Calculated properties

crystal  symmetry  system  method  remark  result
the reaction CHCHCCHCH* → CHCHCCHC* + H* on Si-terminated HfSi(210) (axes b < c < a)  -  -  optB88-vdW//rev-vdW-DF2  not checked against measurements  reaction energy (each species adsorbed separately) 0.18 eV
diamond-cubic Ge  Fd-3m  C on Ge's site next to N on Ge's site, at the measured lattice, charge 0, spin 1/2, about C3v symmetry, nucleus: Ge with 4 Ge at 2.45 Å, 7.51 Å from the atom with the most spin, mean of 3 alike  r2SCAN on HSE06 geometries  -  net spin on the atom (in its Voronoi cell) 0.007 electrons
monoclinic hafnium(IV) oxide  P21/c, monoclinic  Y on the Hf site next to a missing O atom, most stable configuration of each charge state  HSE06  not checked against measurements  change in formation energy at a hydrostatic volume change of -1.5% (charge +1, Fermi level at the valence band top) 90 meV; change in formation energy at a hydrostatic volume change of +1.5% (charge +1, Fermi level at the valence band top) -103 meV; change in formation energy at -2% biaxial strain in the (001) plane (charge +1, Fermi level at the valence band top) 52 meV; change in formation energy at +2% biaxial strain in the (001) plane (charge +1, Fermi level at the valence band top) -163 meV; change in formation energy at -1% strain under uniaxial stress along [100] (charge +1, Fermi level at the valence band top) 1 meV; change in formation energy at +1% strain under uniaxial stress along [100] (charge +1, Fermi level at the valence band top) -8 meV
aluminium nitride (AlN)  -  S on the N site next to a missing N atom, most stable configuration of each charge state  DD-r2SCAN  not checked against measurements  lowest principal value of the elastic dipole (positive if it expands the crystal) (charge -1, Fermi level at the valence band top) 13.1 eV; middle principal value of the elastic dipole (positive if it expands the crystal) (charge -1, Fermi level at the valence band top) 18.3 eV; highest principal value of the elastic dipole (positive if it expands the crystal) (charge -1, Fermi level at the valence band top) 28.7 eV
N vacancy with added OH near the interface of Si3N4 on the polar faces of GaN  -  1.4 Å deep in GaN, interface 1, Ga-face (0001) GaN/Si3N4  HSE06  one site in one model; the passivant doesn't stay bonded at the defect; includes a wider rearrangement of the stack; not checked against measurements  passivation reaction energy (negative if exothermic) exchanging atoms with O2 molecules and H2 molecules (Fermi level at mid-gap of GaN) -4.04 eV; passivation reaction energy (negative if exothermic) from H2O, releasing 1/2 H2 (Fermi level at mid-gap of GaN) -1.42 eV
elementary step RhF6* → RhF5* + F* on F-covered Rh(111) with 9.9 preadsorbed F atoms per nm²  -  supercell area of 1.01 nm²  harmonic transition-state theory on r2SCAN+rVV10//rev-vdW-DF2  the same calculation in rev-vdW-DF2 missed its lab check on clean surfaces' barriers; the energy of spin polarization is rev-vdW-DF2's; the slab's lower magnetic state isn't used; may be too fast, as any rise to the separated fragments isn't counted; may be off by tenths of an eV, from the treatment of spin  log10 of the forward rate constant in s⁻¹ (200 °C) 0.8; log10 of the forward rate constant in s⁻¹ (300 °C) 2.9; log10 of the forward rate constant in s⁻¹ (400 °C) 4.4
amorphous oxide with a metal composition of In:Ga:Zn = 2:1:3  -  Zn atom (bonded to 4 O; 3.78 Å from the defect) at an O vacancy holding two H (charge 0; as two H on metals; the missing O was bonded to 3 In and 1 Zn; nearest metals In at 2.0 Å, Zn at 2.3 Å, In at 2.5 Å, In at 2.5 Å and Zn at 2.6 Å)  r2SCAN  not checked against measurements; a learned potential made the glass; with the core hole its sign may differ  initial-state Zn 1s binding-energy shift (relative to its element's mean in the defect-free film) 0.23 eV; initial-state Zn 1s binding-energy shift (relative to the same atom without the defect) -0.03 eV
a Si vacancy near the interface of Si2N2O on Si(001)  -  5.2 Å into the Si from interface 1, at a site bonded to 4 Si  HSE06  one site in one model; this method missed its lab check  isotropic Si-29 hyperfine coupling of the atom with the most spin (charge state -1) -410.2 MHz
hexagonal lanthanum sesquioxide  P-3m1, trigonal  Zr on the La site next to an O self-interstitial, defect charge of -1  r2SCAN  -  Bader charge of La (mean over 3 atoms 4.5 Å from the defect's centre) 2.08 e; Bader charge of La (mean over 3 atoms 5.2 Å from the defect's centre) 2.08 e; Bader charge of La (one atom 5.6 Å from the defect's centre) 2.06 e
oxidative addition PtCl2(CO)2(g) + GeH4(g) → PtH(GeH3)Cl2(CO)2(g)  -  -  PBE0-D3(BJ)//ωB97X-D3(BJ)  the same calculation in ωB97M-V missed its lab check on activation energies  activation enthalpy at 298 K (from separated reactants, singlet path) 83.1 kJ/mol
sinoite (disilicon dinitride oxide)  -  P on the Si site next to P on the Si site, charge -1, spin 1/2, about C1 symmetry, nucleus: P with 3 N at 1.53 to 1.69 Å and 1 O at 1.59 Å, part of the defect, 4.84 Å from the atom with the most spin  DD-PBE0 on HSE06 geometries  this charge is never the stable one  net spin on the atom (in its Voronoi cell) 0.000 electrons
amorphous indium zinc oxide with an atomic In:Zn ratio of 1:2  -  Zn atom (bonded to 4 O; 3.68 Å from the defect) at an O vacancy (charge 0; the missing O was bonded to 2 In and 2 Zn; nearest metals In at 1.8 Å, Zn at 1.8 Å, Zn at 2.5 Å, In at 2.7 Å and Zn at 3.1 Å)  r2SCAN  not checked against measurements; a learned potential made the glass; with the core hole its sign may differ  initial-state Zn 1s binding-energy shift (relative to its element's mean in the defect-free film) 0.01 eV; initial-state Zn 1s binding-energy shift (relative to the same atom without the defect) 0.02 eV
low-density amorphous SiO2  -  reaction Si-O + HCl → Si-Cl + H-O of one molecule with one Si-O bond, at the TS for cleavage of one typical Si–O bond (length 1.63 Å, Si–O–Si angle 127°, Si center bound to 4 O, departing O to 2 Si)  r2SCAN+rVV10  the glass is a bond-switching model  distance from the attacked Si to the leaving O 2.17 Å; distance from the attacked Si to the molecule's Cl 2.15 Å; distance from the molecule's Cl to the transferred H 2.04 Å; distance from the leaving O to the transferred H 0.98 Å
α-Ga2O3 (R-3c) doped with Hf on 1.56% of the Ga sites (6.5×10²⁰ cm⁻³)  -  neutral dopants on a regular lattice, r2SCAN cell of the dopant-free crystal, SOC off  r2SCAN  not checked against measurements  shift of the valence band edge on doping (aligned at the host's cores) -0.028 eV; spectral weight kept by the valence band edge 97 %; share of the valence band edge on Hf 0.0 %; shift of the conduction band edge on doping (aligned at the host's cores) 0.021 eV; spectral weight kept by the conduction band edge 99 %; share of the conduction band edge on Hf 0.3 %
bare α-Al2O3(1-102)  -  ordered monolayer of the amine C10H6F17N (R-NH2 → RNH2*, R = 1H,1H,2H,2H-perfluorodecyl)  rev-vdW-DF2  not checked against measurements; a small difference, which magnifies errors  reaction energy per added molecule (on going from 2.05 to 2.74 per nm², negative if favourable) -2.1 eV; reaction energy per added molecule (on going from 2.74 to 3.08 per nm², negative if favourable) -2.4 eV
interstitial H in amorphous In-Ge oxide (In:Ge = 5:1)  -  155-atom sample no. 6  DD-PBE0  a learned potential made the glass; not checked against measurements  transition level below conduction band (+1/-1, between each charge's most stable site, counting only the hydride at -1) -0.93 eV; transition level below conduction band (+1/-1, between each charge's most stable site) -0.75 eV
single Nb atom on freestanding GaSe monolayer with one Se vacancy in the top Se layer  -  adsorbed state for incidence from below  r2SCAN+rVV10  this method missed its lab check  height above the sheet's mid-plane -3.97 Å
clean Ni(111)  -  band of the Ni-O stretch of O bonded to Mo and Ni (2 modes per cell) at the reacting site after the step MoO2Cl2 → MoO2Cl* + Cl*, 0.8 nm² surface cell  rev-vdW-DF2  the product may have lower forms  mean length of the stretching bonds 1.973 Å
solid Sn(tBu)2(OAc)2  -  molecular crystal, SG P21/c, 4 f.u./primitive cell  r2SCAN+rVV10//rev-vdW-DF2  the same calculation in rev-vdW-DF2 missed its lab check on differences between like compounds; melting and decomposition are ignored  log10 of the vapor pressure in Pa (25 °C) -2.0; log10 of the vapor pressure in Pa (50 °C) -0.5; log10 of the vapor pressure in Pa (100 °C) 1.9; log10 of the vapor pressure in Pa (150 °C) 3.7; sublimation temperature at a vapor pressure of 1 Torr 380 K
a bilayer of GaSe-type Ga2SSe (S-Ga-Ga-Se from the bottom) on H-MoTe2 in AbA CaaC stacking  -  sites lettered from the bottom, anions in capitals, strained to a common lattice  rev-vdW-DF2  not checked against measurements; sensitive to the choice of valence shells  energy relative to AbA BccB stacking 13.17 meV per unit cell; interlayer spacing between the facing atomic planes 3.344 Å
Si3Ge (P-4m2) with Pb on 1.04% of the Si sites (3.8×10²⁰ cm⁻³)  -  ordered alloy, periodic array of neutral dopants, site beside 2 Si and 2 Ge, at the undoped r2SCAN lattice, site symmetry mm2, no spin-orbit coupling  HSE06 on r2SCAN geometries  not checked against measurements; another form is close in energy, and other methods may prefer it  shift of the valence band edge on doping (aligned at the host's cores) 0.040 eV; spectral weight kept by the valence band edge 96 %; share of the valence band edge on Pb 3.0 %; shift of the conduction band edge on doping (aligned at the host's cores) 0.002 eV; spectral weight kept by the conduction band edge 99 %; share of the conduction band edge on Pb 0.5 %
vitreous MgSiO3  -  reaction Si-O + H2 → Si-H + H-O of one molecule with one Si-O bond, at one 1.65 Å bond picked for a low transition state, with the attacked Si bonded to 4 O, and the leaving O to 1 Si and 2 Mg at angles of 93° and 113° to the bond, at the transition state  r2SCAN+rVV10  a learned potential made the glass; other bonds change too; the highest of 2 saddles  distance from the attacked Si to the leaving O 1.89 Å; distance from the attacked Si to the molecule's attacking H 1.61 Å; distance from the molecule's attacking H to the transferred H 1.88 Å; distance from the leaving O to the transferred H 0.97 Å
transition state of the gas-phase ligand exchange Ru(acac)2(CO)2 + SiH(CH3)3 → RuH(acac)(CO)2 + Si(CH3)3(OC(CH3)(CHC(CH3)(O)))  -  singlet path; acac: acetylacetonate  ωB97X-D3(BJ)  -  Si-O distance (forming bond) 1.97 Å; Si-O Mayer bond order (forming bond) 0.53
the product complex of the gas-phase ligand exchange Hf(N(CH3)2)4 + SiH2I2 → Hf(N(CH3)2)3I + SiH2IN(CH3)2  -  singlet  ωB97M-V//ωB97X-D3(BJ)  not checked against measurements  enthalpy at 298 K relative to the separated reactants -151.7 kJ/mol
amorphous Ga-Zn oxide (Ga:Zn = 1:1)  -  Zn atom (bonded to 4 O; 2.62 Å from the defect) at interstitial H (charge +1; as a hydroxyl; nearest metals Zn at 2.4 Å, Zn at 2.4 Å, Zn at 2.6 Å, Ga at 2.7 Å and Zn at 2.7 Å)  LAK on r2SCAN geometries  such values missed their lab check; a learned potential made the glass; includes a lasting rearrangement of the glass; the sign means little, as η is near 1  quadrupole coupling C_Q of ⁶⁷Zn 20.5 MHz
bare TiN(100) surface  -  Cl atom (bonded to Hf, and to Ti of the surface; one of 2 alike) of intact adsorbed HfCp2Cl2, surface coverage 0.86 nm⁻²  r2SCAN+rVV10  -  bond length Cl-Hf 2.48 Å; bond length Cl-Ti (to the surface) 2.68 Å; height above the adsorbate-free surface's top heavy atom 2.6 Å
bare GaAs(110) surface  -  N atom (bonded to 2 C and Si, and to Ga of the surface) of intact adsorbed SiH(NMe2)3, surface coverage 0.74 nm⁻²  HSE06 ΔSCF on r2SCAN+rVV10 geometries  not checked against measurements  core-level N 1s binding-energy shift (relative to N bonded to 2 C and Si in gaseous SiH(NMe2)3) 0.61 eV
hydroxylated MgO(111), with 13.1 bridging OH per nm²  -  reaction OH* + MeSO3H → O3SMe* + H2O (surface group's replacement), 0.91 nm² cell  ωB97M-V//r2SCAN+rVV10  not checked against measurements; a higher saddle may lie on the way; a lower path may exist; the saddle covers only a later part of the step; the saddle covers only part of the step; the saddle may be that of another motion  reverse barrier (largest rise from a minimum to a saddle) 1.14 eV
As-doped CdTe (F-43m, 2.3×10²⁰ cm⁻³, 1.56% of Te sites substituted)  -  ordered doping with neutral centers, lattice parameters constrained to undoped r2SCAN+rVV10 values, excluding spin-orbit coupling  LAK on r2SCAN geometries  not checked against measurements  theoretical band gap of the undoped host 1.410 eV
aqueous silicon–hydrogen bond oxidation in the Si(SiH3)3–H cluster model of Si with H2O2 as the oxidizer  -  +1 explicit H2O, [etchant] = 1 M, multi-step oxidation mechanism  LC-ωPBE-D3(BJ)/SMD//B3LYP-D4  this method missed its lab check; the change with temperature is unreliable  log10 of the Eyring rate per bond in s⁻¹ (80 °C, 1 mol/L of etchant) -14.8
amorphous indium zinc oxide with an atomic In:Zn ratio of 5:1  -  O atom (bonded to 4 In; 3.11 Å from the defect) at interstitial H (charge +1; as a hydroxyl; nearest metals Zn at 2.4 Å, In at 2.6 Å, Zn at 2.7 Å, In at 2.7 Å and In at 2.8 Å)  r2SCAN  such values missed their lab check; a learned potential made the glass  quadrupole coupling C_Q of ¹⁷O 3.60 MHz; field-gradient asymmetry η 0.40
one H substituting for O in amorphous In-W-Zn oxide (In:W:Zn = 3:1:2)  -  -  HSE06  a learned potential made the glass; not checked against measurements  standard deviation over sites of the lowest single-hop barrier (charge +1, from H on metal to a hydroxyl) 0.22 eV; standard deviation over sites of the lowest single-hop barrier (charge +1, H moves among the metals) 0.39 eV